DFT results

Task: estimate the rev-vdW-DF2 result for TiTa₂WN₄ [#156].
Answer: volume 10.4 Å³/atom

Task: estimate the LDA result for CdZn₃SSe₃ [#8].
Answer: formation energy -0.60 eV/atom

Q: What does LDA (VWN) give for BeZn₃Te₄ [#115]?
A: The computed smallest direct gap is 1.435 eV.

Q: What does PBEsol give for Mo₂Al₃ [#43]?
A: The formation energy is -0.10 eV/atom.